DFT results

formula & symmetry & theory & result \\
\hline
Ti6ZnSn & P-6m2 & r2SCAN & occupation n_3d per Ti atom 3.0; barycentre of the filled part of the Ti 3d band referenced to the Fermi energy -1.19 eV; occupation n_3d per Zn atom 9.9; barycentre of the filled part of the Zn 3d band referenced to the Fermi energy -6.88 eV; occupation n_5s per Sn atom 1.3; barycentre of the filled part of the Sn 5s band referenced to the Fermi energy -8.41 eV \\
Ga$_{2}$PoSe$_{4}$ & I4/m, No. 87 & r2SCAN+rVV10 & occupation n_4s per Ga atom 1.0; centroid of the occupied Ga 4s PDOS (E$_{VBM}$ = 0) -7.19 eV; occupation n_4p per Ga atom 1.7; occupation n_6p per Po atom 3.6; centroid of the occupied Po 6p PDOS (E$_{VBM}$ = 0) -2.20 eV; occupation n_4p per Se atom 4.4 \\